First-principles data

MnB2 [P6/mmm]; DFT-r2SCAN (remark: not the ground state); net magnetic moment μ: 0.97 μ_B/atom; vs measured: saturation moment per atom = 0.0633 μB (AlB2 type)
ordered CeAuSi$_{0.5}$Ge$_{0.5}$ [P3m1], (1,1) superlattice; DFT-r2SCAN; highest spin moment of any atom: 0.729 μ_B